Simulation summary

Within r2SCAN meta-GGA, CaAl12 (space group I4/mmm) is found to have a ρ of 2.63 g/cm³, an energy relative to the most stable decomposition products of 40 meV/atom, a crystal binding energy relative to isolated atoms of 3.52 eV atom⁻¹ and a density of states at the Fermi level of 0.39 per eV per atom.
chalcopyrite ZnGeAs2 was studied in r2SCAN+rVV10, where its ρ equals 5.37 g/cm³, its energy relative to the most stable decomposition products equals -65 meV/atom and its crystal binding energy relative to isolated atoms equals 3.18 eV atom⁻¹. In experiments on ZnGeAs2 (I-42d), the density is 5.32 g/cm³ (chalcopyrite).